crystal & space group & system & functional & result \\
\hline
strontium lanthanum ruthenium germanide SrLaRu₂Ge₂ & P4mm, tetragonal & - & HSE & DOS within ~0.4 eV of E_F 0.512 states/eV per atom \\
thallium zinc chloride TlZnCl₃ & Cc, monoclinic & neutral Zn on the Tl site, relative to the pure elements, supercell of 30 atoms & GGA-PBEsol & E_form 2.0 eV \\